First-principles data

We ran hybrid DFT (HSE06) on interstitial-type O defect near the interface of an orthorhombic Hf0.5Zr0.5O2(100) layer on non-crystalline Al2O3 (d = 4.1 Å from interface 1 into a-Al2O3, bonding: 3 Al (q = 0), 3 Al (q = -2)) (remark: one site in one model; the defect moves or rebonds away from this site) and found that its net spin moment of the cell at charge 0 is 0.00 Bohr magnetons, its d_min of the O atom (bond to Al, q = 0) is 1.759 Å and its IAO charge of the O atom, charge state 0 is -0.89 e.

We ran PBE0-D3(BJ)//ωB97X-D3(BJ) on the gas-phase dissociative electron attachment e⁻ + MnCp(CO)(PH3) → MnCp(CO)⁻ + PH3 (remark: not checked against measurements; a ground state's spin is unsure) and found that its thermochemical onset at 0 K is 0.00 eV.

When the Ti-C pair (Ti on Co's site and interstitial C) in Co (space group Fm-3m) (108-site supercell) is calculated with RPBE on rescaled r2SCAN geometries (remark: not checked against measurements; only an order of magnitude, with no vibrational entropy), the log₁₀ K_eq for the pairing reaction X + Y ⇌ XY at 100 °C (dilute limit, concentrations normalized per host atom) is 2.6 and the log₁₀ K_eq for the pairing reaction X + Y ⇌ XY at 400 °C (dilute limit, concentrations normalized per host atom) is 1.9.

We ran rev-vdW-DF2 on the band of the bend of OH bonded to Ga and In (the 2nd highest in wavenumber of 4 such; one mode per cell) at the reacting site after the step O-H* + WF6 → O-WF5* + HF on InGaZnO4 (amorphous, surface OH: 6.9 nm⁻²) (1.2 nm² supercell) (remark: not checked against measurements; one small patch, and a learned potential made the glass; the product may have lower forms) and found that its integrated IR absorption intensity per cell, polarised along the surface normal is 1.5 km/mol.

We ran r2SCAN ΔSCF on r2SCAN+rVV10 geometries on a C atom (bonded to H, O and 2 C; one of 4 alike) of intact adsorbed Ti(OiPr)4 on bare MgO(100) (coverage 0.57 per nm²) (remark: its lab check passed, but had no case like this) and found that its E_B(C 1s) (adsorbate-free surface E_vac = 0, calibrated to one experimental line) is 290.79 eV.

We ran HSE06 on r2SCAN geometries on an O atom (bonded to 2 Ga and 1 Zn at 1.85 to 1.95 Å) in amorphous GaZnO_x (Ga/Zn = 2/1) (quenched sample no. 4, free of defects) (remark: such values missed their lab check; a learned potential made the glass) and found that its NQCC C_Q for ¹⁷O is 6.03 MHz.

We ran DFT (r2SCAN) on titanium dioxide (space group I41/amd) (anatase, pulled along [110] with all other stresses relaxed to zero) (remark: on a k-mesh that may miss the band edges) and found that its computed band gap at 0% tensile strain is 2.56 eV, its computed band gap at 1% tensile strain is 2.52 eV, its computed band gap at 2.5% tensile strain is 2.46 eV and its computed band gap at 5% tensile strain is 2.35 eV.

We ran LAK on r2SCAN geometries on a Zn atom (neighbours O at 1.90, 1.92, 1.96 and 2.38 Å; nearest metal Zn at 2.58 Å; 2.24 Å from the defect) at an O vacancy (charge +2; the missing O was bonded to 4 Zn; nearest metals Zn at 1.6 Å, Zn at 1.9 Å, Zn at 2.2 Å, Zn at 2.5 Å and Zn at 3.1 Å) in amorphous GaZnO_x (Ga/Zn = 1/5) (remark: such values missed their lab check; a learned potential made the glass; includes a lasting rearrangement of the glass) and found that its C_Q (e²qQ/h) of ⁶⁷Zn is 44.3 MHz and its η (EFG) is 0.37.